Calculated properties

When BaHf₁₅O₃₁ [P1, no. 1] is calculated with r²SCAN, the electron effective mass for density of states calculations is 13 m₀, the effective density of states in the conduction band at 300 K is 1.1e+21 cm⁻³, the energy difference between the first and second conduction bands is 0.17 eV, the hole effective mass is 4.9 m₀, the hole density-of-states effective mass is 4.1 m₀ and the effective density of states in the valence band at 300 K is 2.1e+20 cm⁻³.
When Y₂CuGa₅ [I4mm, no. 107] is calculated with r²SCAN, the formation energy from the elements is -0.48 eV atom⁻¹.
We ran r²SCAN on Y₂CoSn₄ [Amm2, no. 38] and found that its C11 is 140 GPa, its C12 is 44.7 GPa, its C13 is 49.1 GPa, its C22 is 128 GPa, its C23 is 51.1 GPa and its C33 is 90.9 GPa.
We ran r2SCAN+rVV10 on RbInBr3 [P-3] and found that its average atomic basin volume of rubidium from Bader analysis is 28.7 Å3, its average atomic basin volume of indium from Bader analysis is 21.3 Å3 and its average atomic basin volume of bromine from Bader analysis is 41.0 Å3.
We ran r²SCAN on ScPd₈Al₂ [Immm, no. 71] (remark: metallic, and in good metals electrons carry most of the heat) and found that its bulk/shear modulus ratio is 2.86, its longitudinal acoustic velocity is 4.96 km/s, its transverse elastic wave velocity vt is 2.42 km/s, its average sound velocity is 2.72 km/s, its T_Debye is 326 K and its κ_min is 0.88 W/(m K).
When Cs₂Sc₂PaS₆ [C2/m, no. 12] is calculated with HSE06, the computed min. direct gap is 1.64 eV.
When Ca₃Mg₂Al [Cmmm, no. 65] is calculated with r²SCAN, the volume-specific absorption cross-section σ_abs/V of a small sphere in H₂O (400–700 nm) is 29 μm²/μm³ and the volume-specific absorption cross-section σ_abs/V of a small sphere in H₂O (700–1350 nm) is 7.7 μm²/μm³.
When Ag₂CuHgF₆ [P2₁/c, no. 14] is calculated with r2SCAN+U, the Cu-projected spin moment magnitude from a calculation with spin-orbit coupling is 0.79 μB and the net spin magnetic moment including spin–orbit interaction is 1.00 μB per formula unit.
We ran r2SCAN+U on Na2TlCrF8 [Cmmm] and found that its conduction-band effective mass along a is 0.79 m₀, its electron mass parallel to the c-axis is 1.2 m₀ and its me*[010] is 1.5 m₀.
When CeCo12B6 [R-3m] is calculated with r²SCAN, the number of 5d electrons per cerium atom in filled states is 2.3, the DOS-weighted average of E − EF over occupied Ce 5d states is -3.06 eV, the number of 4f electrons per cerium atom in filled states is 1.1, the DOS-weighted average of E − EF over occupied Ce 4f states is -0.66 eV, the number of 3d electrons per cobalt atom in filled states is 7.8 and the DOS-weighted average of E − EF over occupied Co 3d states is -2.34 eV.
We ran r2SCAN+rVV10 on Ag₃IrCl₇ [Cm, no. 8] and found that its ρλ product along the least favorable axis is 733 ×10⁻¹⁶ Ω m².
We ran r2SCAN+SOC on CaC₂O₄ [Pmna, no. 53] and found that its r²SCAN bandgap including SOC is 3.59 eV.